1. cubic Ta2WRh in Fm-3m: RPA@r²SCAN formation energy -0.24 eV per atom
2. rhombohedral Ge2GaSbSe5 in R3m: optB86b-vdW (remark: doubtful: it includes the strain energy of another functional's geometry) formation energy -0.29 eV per atom
3. tetragonal La2Co4ZnGe3 in P-4m2: optB88-vdW (remark: doubtful: it includes the strain energy of another functional's geometry) formation energy -0.48 eV per atom
4. tetragonal Ca2LaCu in P4mm: mBEEF formation energy -0.04 eV per atom
5. VNi2Zn in P4/mmm: SCAN+rVV10 formation energy -0.24 eV per atom
6. monoclinic ZrTaGe2Si2 in C2/m: PET-OMAD-S (machine-learned potential) formation energy -0.38 eV per atom
7. tetragonal CaHfN2 in P4/nmm: LDA (remark: doubtful: it includes the strain energy of another functional's geometry) formation energy -1.74 eV per atom
8. orthorhombic Ca2Pd4SiGeAs2 in Amm2: rVV10 (remark: doubtful: it includes the strain energy of another functional's geometry) formation energy -0.68 eV per atom